First-principles data

At the r2SCAN+rVV10 level, the band of the bend of OH bonded to La and Si (mixed with the bend of OH bonded to Si; Si-O stretch of OH bonded to Si; one mode per cell) at the reacting site before the step La-O-H* + HfCl4 → La-O-HfCl3* + HCl (earlier: LaCp3 binds at O-H and loses Cp as CpH, then H2O replaces the grafted group's Cp with OH, releasing CpH (twice)) on SiO2(101) (α-cristobalite, 4.9 single silanols/nm²) (1.6 nm² supercell) (remark: other bonds also changed, which the equation doesn't show) shows a contrib. of named motion to band of 29 %.
According to r2SCAN+rVV10, the band of the bend of CH bonded to two C and two Mo (mixed with the bend of CH bonded to two C and Mo; C-C stretch of CH bonded to two C and Mo; the 3rd highest in wavenumber of 5 such; one mode per cell) at the reacting site after the step C5H5* → C5H4* + H* (earlier: Cp is adsorbed alone) on bare Mo(110) surface (1.1 nm² supercell) (remark: the product may have lower forms) has a contrib. of named motion to band of 34 %.
At the r2SCAN+rVV10 level, the band of the skeletal bend at C bonded to three C and Ru (the higher in wavenumber of 2 such; one mode per cell) at the reacting site after the step Ru(dmbd)(CO)3 → Ru(dmbd)(CO)2* + CO (dmbd = 2,3-dimethylbutadiene) on (0001)-oriented α-Al2O3 with a hydroxylated surface (15.3 bridging OH sites/nm²) (1.4 nm² supercell) (remark: the product may have lower forms) shows a contrib. of named motion to band of 40 %.
According to r2SCAN+rVV10, the band of the rock of CH3 bonded to Si (mixed with the antisymmetric Si-C stretch of CH3 bonded to Si; the 3rd highest in wavenumber of 3 such; 2 modes per cell) at the reacting site after the step SiMe3(NMe2) → SiMe3* + NMe2* on adsorbate-free β-Ga2O3(010) surface (1.4 nm² supercell) (remark: the product may have lower forms) has a contrib. of named motion to band of 76 %.